We ran PBEsol (partly with r²SCAN force constants) + T-matrix and Boltzmann transport on La replacing Si in 4H-carborundum (4H phase, silicon k position, q = -1, 1×10²⁶ defects/m³, orientation-averaged, no scattering by free electrons or holes) (remark: the same calculation in r2SCAN missed its lab check on dopants that give free carriers; from a small supercell, whose images affect the defect strongly) and found that its lattice thermal conductivity at 300 K (with only the defect's mass change) is 151 W/(m K).